Calculated properties

formula & case & functional & net atomic charge of lanthanum from intrinsic atomic orbitals [e] & average IAO charge per SO₄ ligand [e] & IAO charge per coordinated H2O (avg.) [e] & partial charge on the most positive H atom from intrinsic atomic orbital analysis [e] \\
\hline
aqueous [La(SO₄)₂(H₂O)₇]⁻ ion & capped square antiprismatic, singlet, ligand bound by 2 sulfuryl O; ligand, in any protonation state: sulfate & ωB97M-V/SMD//B3LYP-D4 with no outer waters & 1.61 & -1.58 & 0.08 & 0.425 \\